crystal & symmetry & theory & result \\
\hline
GaRuHf & P-62m, hexagonal & r²SCAN & compression modulus 191 GPa \\
MgTi4N5 & Immm & G₀W₀@r2SCAN & excited-electron lifetime at 2 eV from one-shot GW 2.6 fs; hot-electron inelastic mean free path at 2 eV calculated with G0W0 0.5 nm; hot-electron inelastic mean free path at 5 eV calculated with G0W0 0.3 nm; hot-hole lifetime at 2 eV (G0W0) 6.9 fs; hole λ$_{inel}$ (2 eV, G₀W₀) 3.2 nm \\
Be$_{2}$MgTe$_{3}$ & Cc, monoclinic & r²SCAN & shear modulus μ 27 GPa; modulus of elasticity in tension 69 GPa \\
β-diplatinum silicide & - & G₀W₀@r2SCAN & excited-electron lifetime at 2 eV from one-shot GW 21.7 fs; hot-electron inelastic mean free path at 2 eV calculated with G0W0 12.8 nm; hot-electron inelastic mean free path at 5 eV calculated with G0W0 2.5 nm; hot-hole lifetime at 2 eV (G0W0) 14.4 fs; hole λ$_{inel}$ (2 eV, G₀W₀) 2.1 nm \\